{"formula": "intermetallic TiNb12Sn3", "sg": "#47", "case": "compare: mixture", "xc": "LDA", "LDA equilibrium volume [Å3/atom]": 17.59, "E_f (LDA) [eV atom⁻¹]": -0.176}
{"formula": "intermetallic Ta7Mo", "sg": "#65", "xc": "r2SCAN", "elongation of the equilibrium crystal shape": 1, "flatness of the Wulff polyhedron": 1.01, "Wulff-averaged surface energy [J/m²]": 2.72, "energy of formation of a 5 nm nanocrystal [eV atom⁻¹]": 0.329, "sphericity of the equilibrium crystal shape": 0.95}
{"formula": "AlSiCN", "sg": "P3m1", "xc": "HSE06", "E_form [eV atom⁻¹]": -0.39}
{"formula": "intermetallic TaMn2Al5", "sg": "#139", "xc": "r2SCAN", "elongation of the equilibrium crystal shape": 1.02, "flatness of the Wulff polyhedron": 1, "fractional area of the dominant set of symmetry-equivalent faces on the Wulff polyhedron [%]": 84, "Wulff-averaged surface energy [J/m²]": 1.49, "energy of formation of a 5 nm nanocrystal [eV atom⁻¹]": -0.129, "sphericity of the equilibrium crystal shape": 0.90}
{"formula": "MgCdSeS", "sg": "#29", "xc": "r2SCAN", "mass density [g/cm^3]": 4.02, "formation energy with respect to competing phases [meV atom⁻¹]": 36, "cohesive energy [eV atom⁻¹]": 3.25}
{"formula": "AuO", "sg": "C2/m", "case": "interstitial Na", "xc": "a hydrogen-like model (on r2SCAN+rVV10's band mass)", "remark": "a hydrogen-like estimate", "donor level below the CBM [eV]": 0.12, "depth of the deepest CTL from the closest band edge [eV]": 0.12}
{"formula": "potassium rhodium arsenide KRh4As12", "sg": "#204", "case": "(100) surface", "xc": "r2SCAN+rVV10", "work function Φ [eV]": 4.66}
{"formula": "lithium platinum silicide Li2Pt5Si3", "sg": "#36", "xc": "r2SCAN", "cell volume per atom [Å3/atom]": 14.6}